Simulation summary

Compound & Symmetry & Case & Method & Result \\
\hline
ordered Mg$_{0.2}$Cd$_{0.4}$Hg$_{0.4}$Te & Imm2 & - & HSE06 & maximum first-shell Mg–neighbour separation r$_{max}$ 2.800 angstrom \\
beta-NaFeO2-type magnesium silicon nitride & - & at a pressure of 4 GPa & HSE06 & maximum first-shell Mg–neighbour separation r$_{max}$ 2.101 angstrom; volume change -2.003 % \\
MgSrSi & Pnma & under uniaxial strain of +2% in the [100] direction & HSE06 & maximum first-shell Mg–neighbour separation r$_{max}$ 2.955 angstrom; mean transverse normal strain -0.364 % \\
wurtzite-derived Mg$_2$PN$_3$ & - & - & HSE06 & maximum first-shell Mg–neighbour separation r$_{max}$ 2.135 angstrom \\
MgCuAgZn6 & Cm & +0.75% biaxial strain in the (010) plane & r2SCAN & maximum first-shell Mg–neighbour separation r$_{max}$ 2.880 angstrom; out-of-plane strain normal to (010) -0.756 % \\
Sn$_4$Ir$_4$MgLi & Pmm2 & - & r2SCAN & maximum first-shell Mg–neighbour separation r$_{max}$ 3.280 angstrom \\
MgSr$_2$O$_2$I$_2$ & C2/m & biaxial ε$_∥$ = +2%, (001) plane & HSE06 & maximum first-shell Mg–neighbour separation r$_{max}$ 1.919 angstrom; out-of-plane strain normal to (001) -2.208 % \\
MoMg$_2$O$_5$ & Cmcm & at a pressure of 5 GPa & r2SCAN & maximum first-shell Mg–neighbour separation r$_{max}$ 2.227 angstrom; volume change -3.512 % \\
TaCrMg$_2$N$_4$ & P2/m & under uniaxial strain of -0.75% in the [100] direction & HSE06 & maximum first-shell Mg–neighbour separation r$_{max}$ 2.219 angstrom; mean transverse normal strain 0.129 % \\
Mg3ZnPb2S4Se2 & P1 & +0.75% biaxial strain in the (001) plane & HSE06 & maximum first-shell Mg–neighbour separation r$_{max}$ 2.624 angstrom; out-of-plane strain normal to (001) -0.922 % \\
Ag$_6$Ti$_2$HfMg$_3$ & Cmmm & under uniaxial strain of -1% in the [100] direction & r2SCAN & maximum first-shell Mg–neighbour separation r$_{max}$ 3.067 angstrom; mean transverse normal strain 0.405 % \\
ordered Mg$_{0.6}$Zn$_{0.3}$Hg$_{0.1}$S$_{0.2}$Te$_{0.8}$ & Cm & biaxial ε$_∥$ = -1%, (100) plane & HSE06 & maximum first-shell Mg–neighbour separation r$_{max}$ 2.786 angstrom; out-of-plane strain normal to (100) 0.701 % \\